compound; space group; case; functional; remark; result
Ba2CaAl2As4; C2/m; -; r²SCAN+D3(BJ)-ATM; -; atomic volume 27 Å³/atom
Ru2PtAl3; Cmmm, No. 65; at p = 4.5 GPa; HSE03; -; electronic density of states near the Fermi level (within about 0.2 eV) 0.160 states/eV per atom
MgInZr8Cu2; I4/mmm, No. 139; -; r²SCAN+SOC; doubtful: it includes the strain energy of another functional's geometry; ΔEf -0.2 eV per atom
CdZnSeTe; Cc; -; DFT (PBEsol); -; ΔEf -0.5 eV per atom